When CuVO3 (space group Cm, monoclinic) is calculated with r2SCAN meta-GGA (remark: doubtful), the relative permittivity εr (electronic contribution, averaged over directions) is 7.239 and the n_avg (long-wavelength limit, mean over directions) is 2.691.
We ran r2SCAN+D3(BJ)-ATM on CsRbK2I4 (space group P2/m, monoclinic) (under an applied pressure of 4 GPa) and found that its relative permittivity εr (electronic contribution, averaged over directions) is 3.078 and its n_avg (long-wavelength limit, mean over directions) is 1.754.
We ran DFT (PBEsol) on KBaBiI6 (space group P312, trigonal) and found that its relative permittivity εr (electronic contribution, averaged over directions) is 4.002, its n_avg (long-wavelength limit, mean over directions) is 2.000 and its double refraction (ne − no) is -0.064.
When Li2RbPS4 (space group I-42m, tetragonal) is calculated with r2SCAN meta-GGA, the relative permittivity εr (electronic contribution, averaged over directions) is 3.777, the n_avg (long-wavelength limit, mean over directions) is 1.943 and the double refraction (ne − no) is 0.011.
We ran DFT (PBEsol) on Cd3ZnSe4 (space group Cm, monoclinic) (remark: doubtful) and found that its relative permittivity εr (electronic contribution, averaged over directions) is 7.771 and its n_avg (long-wavelength limit, mean over directions) is 2.788.
When MgBe2Se3 (space group Cc, monoclinic) is calculated with r2SCAN+D4, the relative permittivity εr (electronic contribution, averaged over directions) is 5.153 and the n_avg (long-wavelength limit, mean over directions) is 2.270.
When Cs4Rb2OTe2 (space group C2/m) is calculated with DFT (PBEsol), the relative permittivity εr (electronic contribution, averaged over directions) is 4.504 and the n_avg (long-wavelength limit, mean over directions) is 2.122.
When CuAg2C3N3SeS2 (space group Cm, monoclinic) is calculated with r2SCAN+D4, the relative permittivity εr (electronic contribution, averaged over directions) is 3.744 and the n_avg (long-wavelength limit, mean over directions) is 1.935.
When Ag2LiRhH6 (space group P-3m1, trigonal) is calculated with DFT-LDA, the relative permittivity εr (electronic contribution, averaged over directions) is 5.502 and the n_avg (long-wavelength limit, mean over directions) is 2.346.
We ran r2SCAN+D3(BJ)-ATM on CaZnGeSe4 (space group I-4, tetragonal) and found that its relative permittivity εr (electronic contribution, averaged over directions) is 5.488, its n_avg (long-wavelength limit, mean over directions) is 2.343 and its double refraction (ne − no) is -0.095.
When BeAg2IBr3 (space group Cm, monoclinic) is calculated with r2SCAN meta-GGA, the relative permittivity εr (electronic contribution, averaged over directions) is 3.616 and the n_avg (long-wavelength limit, mean over directions) is 1.902.
When Al4S2Te3Se (space group P1, triclinic) is calculated with DFT (PBEsol), the relative permittivity εr (electronic contribution, averaged over directions) is 6.733 and the n_avg (long-wavelength limit, mean over directions) is 2.595.